First-principles data

Calculations on ordered Hf₀.₂₅Zr₀.₇₅Se₂ [No. 1] with PET-OMAD-S (machine-learned potential) yield an alloy formation enthalpy from the Pca21 parent compounds ZrSe₂ and HfSe₂ of -0.103 meV per atom.